First-principles data

Within DFT-r2SCAN, Mg3BN3 (space group P4/mmm) is found to have a computed smallest direct gap of 0.842 eV.
CuSiO3 (space group Pmma, #51) was studied in DFT (LDA) (remark: not the ground state), where its largest spin moment on one atom equals 0.640 μB.